Computed values

r2SCAN meta-GGA predicts that an In atom (bonded to 6 O; 3.53 Å from the defect) at an O vacancy (charge 0; the missing O was bonded to 1 In, 1 Ga and 2 Zn; nearest metals Zn at 1.7 Å, Zn at 1.7 Å, Ga at 1.7 Å, In at 2.4 Å and In at 3.4 Å) in amorphous InGaZnO₄ generated with a cooling rate of 270 K/ps (remark: not checked against measurements; a learned potential made the glass; includes a lasting rearrangement of the glass; with the core hole its sign may differ) has an initial-state In 1s core-level binding energy shift relative to the In average in the defect-free film of -0.36 eV and a change in the atom's initial-state In 1s binding energy on introducing the defect of -0.23 eV.